Computed values

Formula	Symmetry	Case	Theory	Remark	Result
SnCu$_2$S$_3$	Cmc2$_1$	(100) surface plane, 5.7 Å thin film	PET-MAD-S 1.6 (machine-learned potential)	-	surface energy 0.3 J/m²
TiRhCu2	I4/mmm	-	optB88-vdW	-	density of states within about 0.4 eV of the Fermi level 0.427 states/eV per atom
Zr$_2$ScP	Cmcm	(001) surface plane, 12.5 Å thin film	HSE06 hybrid DFT	-	work function 3.3 eV
Al$_5$CoTa	P4/mmm	neutral Ta-on-Al antisite (Ta$_{\mathrm{Al}}$) (12-fold site), 28-atom host supercell	PBEsol+DMFT	-	largest lasting moment of a d shell in the paramagnet 0.070 μB; largest instantaneous moment of a d shell 1.282 μB
CdSn4Te5	I4	(100) surface, 9.8 Å film	DFT-LDA	-	electron affinity 4.3 eV
Sn$_2$In$_2$Cu	C2/c	neutral native Sn interstitial (Sn$_{\mathrm{i}}$), 30-atom host supercell	r2SCAN meta-GGA	-	density of states within about 0.4 eV of the Fermi level 0.395 states/eV per atom
Zr2CoNiPd2Ge3	Amm2	-	PET-OMat-S (machine-learned potential)	-	shear modulus (Hill average) 41.26 GPa; Young's modulus (Hill average) 113.2 GPa; highest zone-centre vibration of the computed cell 263.4 cm⁻¹; Poisson's ratio (Hill average) 0.371; longitudinal speed of sound in a polycrystal 4.870 km/s; transverse speed of sound in a polycrystal 2.202 km/s
ZrIr2Si	Cmcm	-	HSE06 hybrid DFT	-	calculated band gap 0.0 eV
ordered Sb$_2$Se$_{0.5}$Te$_{2.5}$	Imm2	-	SG4	-	density of states within about 0.2 eV of the Fermi level 0.635 states/eV per atom
NiBa$_2$B$_2$O$_6$	C2/m	-	HSE06 hybrid DFT	-	largest spin moment on one atom 1.773 μB
Al$_5$Ni$_2$Co$_2$Ru	Amm2	(010) surface plane, 8.0 Å thin film	vdW-DF2	-	magnetic moment 0.0 μB per atom
Sc$_5$Te$_8$	C2/m	neutral vacant Sc site (Va$_{\mathrm{Sc}}$) (site 1 of 3), 26-atom host supercell	r2SCAN meta-GGA	-	density of states within about 0.4 eV of the Fermi level 0.523 states/eV per atom
PdAl2	Fm-3m	Sn substituting for Pd, 1 in 16	HSE06 hybrid DFT	doubtful	density of states within about 0.4 eV of the Fermi level 0.289 states/eV per atom
MoVNb$_2$	F$\bar{4}$3m	-	HSE06 hybrid DFT	doubtful: it includes the strain energy of another functional's geometry	formation energy 0.0 eV per atom
Bi$_2$In$_6$Ni	P$\bar{6}$2m	(10$\bar{1}$0) surface plane, 13.8 Å thin film	r2SCAN+rVV10	-	density of states within about 0.2 eV of the Fermi level 0.445 states/eV per atom
SnPb$_4$Se$_2$Te$_3$	C2/m	(010) surface plane, 6.7 Å thin film	HSE06 hybrid DFT	doubtful	work function 4.1 eV
Pd$_5$NbMg$_4$	P4/mmm	-	DFT (PBEsol)	-	density of states within about 0.2 eV of the Fermi level 0.392 states/eV per atom
Hg$_5$Ag$_3$Sc$_2$Y$_2$	P1	-	DFT (PBEsol)	-	density of states within about 0.4 eV of the Fermi level 0.628 states/eV per atom
Pt$_3$Ti$_2$	Cmcm	(001) surface plane, 9.2 Å thin film	DFT (PBEsol)	-	density of states within about 0.2 eV of the Fermi level 0.667 states/eV per atom
Cd$_3$SbBr$_3$	Pm	Ga incorporated on the Cd sublattice (Ga$_{\mathrm{Cd}}$) (site 1 of 3), sublattice concentration 1/12	DFT (PBEsol)	doubtful	substitution energy 0.8 eV
In6Sn7	R-3m	(10-11) surface, 10.9 Å film	TASK	doubtful: the cells may differ in a second way, such as a distortion that only some of them made, so their differences needn't come from the stated change	work function 3.7 eV
Ni$_4$Co	I4/m	(001) surface plane, 6.9 Å thin film	DFT (PBEsol)	-	surface energy 2.7 J/m²
Ni$_5$Pt$_4$Mn	P4/m	-	PBEsol+DMFT	-	largest lasting moment of a d shell in the paramagnet 3.640 μB; largest instantaneous moment of a d shell 3.787 μB
InPt$_2$S$_3$	P$\bar{3}$m1	Cd incorporated on the In sublattice (Cd$_{\mathrm{In}}$), with 25% cadmium	rSCAN	-	density of states within about 0.4 eV of the Fermi level 0.233 states/eV per atom
Al$_4$Mn$_5$Ta	P4/mmm	Re incorporated on the Mn sublattice (Re$_{\mathrm{Mn}}$) (site 2 of 3), sublattice concentration 1/20	r2SCAN meta-GGA	-	lattice constant a 3.072 Å; lattice constant c 14.47 Å; mean distance from the doped site to its 14 nearest neighbours 2.809 Å; change in volume per atom 1.178 %
LaZrGe	I4/mmm	neutral La vacancy, 30-atom cell, from the pure elements	PET-OMAD-S (machine-learned potential)	-	formation energy 2.6 eV
Pt$_4$Ti$_3$Si$_4$	C2/m	neutral Pt-on-Ti antisite (Pt$_{\mathrm{Ti}}$) (13-fold site), 33-atom cell, chemical potentials of the pure elements	r2SCAN meta-GGA	-	formation energy 1.7 eV
PdMo$_2$Hf$_3$	Cmmm	(010) surface plane, 20.6 Å thin film	DFT-LDA	-	density of states within about 0.2 eV of the Fermi level 1.024 states/eV per atom
BaSr3Pt8Ge2Sb6	Fmm2	-	DFT (PBEsol)	-	volume 22 Å³ per atom
HgS	Pmn21	(100) surface, 15.3 Å film	r2SCAN meta-GGA	-	mean distance to the nearest neighbour 2.410 Å; distance between the film's outermost nuclei 14.32 Å; shortest distance between two atoms 2.354 Å
HgSn$_2$Pb$_3$Te$_6$	Pm	-	OFR2	-	density of states within about 0.4 eV of the Fermi level 0.179 states/eV per atom
Ni8Ge	I4/mmm	neutral H interstitial, 27-atom cell	DFT (PBEsol)	-	density of states within about 0.4 eV of the Fermi level 1.371 states/eV per atom; net spin moment of the cell 6.306 μB; largest spin moment on one atom 0.340 μB